* Pb2Sb2S3Po2 in P-3m1: HISS calculated band gap Eg 0.49 eV
* Pt5CuSi in P4/mmm: r2SCAN+SOC calculated band gap Eg 0.00 eV